Simulation summary

When the band of the C-C stretch of CH bonded to two C and Hf (the lower in wavenumber of 2 such; one mode per cell) at the reacting site after the step O-H* + O-Hf(C5H5)(NMe2)2* → (O)2Hf(C5H5)(NMe2)* + HNMe2 (earlier: HfCp(NMe2)3 binds at O-H and loses NMe2 as HNMe2) on amorphous SiO2 with 4.1 OH per nm² (1.5 nm² cell) is calculated with GGA-PBEsol (remark: not checked against measurements; one small patch, and a learned potential made the glass; the product may have lower forms; rough, from few k-points), the infrared intensity (per cell, summed over both in-plane directions) is 1.5 km/mol.

When the band of the skeletal bend at C bonded to two C and O (mixed with the rock of CH3 bonded to C; the 3rd highest in wavenumber of 4 such; 2 modes per cell) at the reacting site after the step Si-H* + Ir(acac)3 → Si-Ir(acac)2* + Hacac on H-passivated Si(100)-2×1 surface made up of H–Si–Si–H dimers (cell covering 1.2 square nanometres) is calculated with r²SCAN+rVV10 (remark: not checked against measurements; the product may have lower forms), the infrared intensity (per cell, field normal to the surface) is 0.3 km/mol.